First-principles data

| Formula | Functional | Shortest film–substrate distance [Å] | Interface dipole potential step ΔV [eV] |
|---|---|---|---|
| Fddd TiSi₂ (010)/P4/nmm PbClF (001) | r2SCAN+rVV10 | 2.58 | 0.17 |
| Pm3̄m LaPd₃ (100)/Fm3̄m PbS (100) | r2SCAN+rVV10 | 2.82 | -1.21 |
| Pm3̄m ZrRh₃ (110)/I4mm Pb₂ZrTiO₆ (110) [perovskite (100)] | r2SCAN+rVV10 | 2.08 | 0.71 |
| P6̄2m Pd₂Ge (112̄1)/R3m GeTe (112̄0) | r2SCAN+rVV10 | 2.46 | 0.12 |
| R3̄m PdCoO₂ (011̄2)/R3̄m CuRhO₂ (101̄1) | r2SCAN+rVV10 | 1.82 | -0.57 |
| Pm-3m LiTl(110) on Fm-3m CeO2(111) | r2SCAN+rVV10 | 1.83 | -0.77 |
| Pm-3m TiIr3(100) on P-1 CaGe2O5(010) | r2SCAN+rVV10 | 1.93 | 0.09 |
| Fm-3m PtIn2(111) on P4/nmm WO3(001) | r2SCAN+rVV10 | 2.09 | -2.28 |
| P6₃/mmc Ti₂GaN (101̄1)/F4̄3m BAs (110) | r2SCAN+rVV10 | 2.12 | -0.97 |
| Pm3̄m Ti₃InN (110)/I4̄2d ZnSnP₂ (110) | r2SCAN+rVV10 | 2.31 | -1.39 |
| Fm3̄m Pb (110)/Cmc2₁ Si₂N₂O (110) | r2SCAN+rVV10 | 2.32 | -1.55 |
| Fddd TiGe₂ (111)/P4/nmm LaCuOSe (102) | r2SCAN+rVV10 | 1.85 | 0.73 |